Within rVV10, the point defect Sb_Se (site 1 of 6) in NbMo3Se6Te2 [P1] (1 of 12 replaced) (remark: doubtful: it relaxed to a cell whose proportions differ from the given one's by over 8%) is found to have a density of states within about 0.4 eV of the Fermi level of 0.523 states/eV per atom. Within PBEsol, the point defect Bi_Mg in chalcopyrite magnesium silicon phosphide (1 of 16 replaced) is found to have a calculated widest gap near the Fermi level of 0.525 eV and a calculated gap between filled and empty levels of 0.000 eV. In the lab, undoped MgSiP2 (chalcopyrite, I-42d) shows a band gap of 2.03 eV. Within HSE06, the point defect Hf_Al (11-fold site) in Cu2Al3 [P-3m1] (1 of 27 replaced) is found to have a density of states within about 0.4 eV of the Fermi level of 0.242 states/eV per atom. a (100)-oriented V5GaAl2 surface [I4/mmm] (9.1 Å thick film) was studied in BEEF-vdW, where its calculated band gap equals 0.00 eV. Ti6Ni2N [C2/m] was studied in PBEsol (remark: without LO-TO splitting), where its highest zone-center phonon equals 622 cm⁻¹. The point defect Co_Pt in PtIn6 [P4/mmm] (1 of 4 replaced) was studied in r²SCAN, where its substitution energy equals 1.92 eV. The point defect Cd_Zn (next to 2 Br and 2 Cl) in ordered ZnCl1.5Br0.5 [Pmm2] (1 of 8 replaced) was studied in r2SCAN+D3(BJ)-ATM, where its substitution energy equals 0.25 eV. Sn substituting for Sb in Ba3NiSb2O9 [P-3m1] (1 in 4) was studied in r2SCAN+rVV10 (remark: doubtful: the moment doesn't fit the electron count, so bands are partly filled on this k-mesh), where its net spin moment of the cell equals 3.136 μB and its largest spin moment on one atom equals 1.727 μB. a (100)-oriented Au5Ag4In2 surface [Pbam] (10.5 Å thick film) was studied in HSE06, where its density of states within about 0.2 eV of the Fermi level equals 0.284 states/eV per atom. Within PET-OMat-S (machine-learned potential), Ga substituting for Si (8-fold site) in V3Ni4Si4 [Immm] (1 in 12) is found to have a substitution energy of 0.90 eV. Within HSE06, Ti2Ga [I4/mmm] is found to have a density of states within about 0.4 eV of the Fermi level of 0.422 states/eV per atom. Within HSE12s, a (100)-oriented Au3Cu surface [I4/mmm] (5.9 Å thick film) (remark: doubtful) is found to have a density of states within about 0.2 eV of the Fermi level of 0.284 states/eV per atom. Mn5Ge [Cmmm] was studied in PBEsol (remark: doubtful; without LO-TO splitting), where its highest zone-center phonon equals 311 cm⁻¹. Within MACE-MPA-0 (machine-learned potential), a (110)-oriented GaSn2Sb surface [I-42d] (9.0 Å thick film) is found to have a surface energy of 0.44 J/m². The point defect Zr_Ta in TiTaSn4 [I4/mcm] (1 of 4 replaced) was studied in r²SCAN, where its lattice constant a equals 6.915 Å, its lattice constant c equals 11.48 Å, its mean distance from the doped site to its 10 nearest neighbours equals 2.992 Å and its change in volume per atom equals 1.421 %. The neutral point defect In_Hf in HfPt4In [P21/m] (relative to the pure elements, supercell of 24 atoms) was studied in r2SCAN+SOC (remark: doubtful: it includes the strain energy of another functional's geometry), where its formation energy equals 2.62 eV.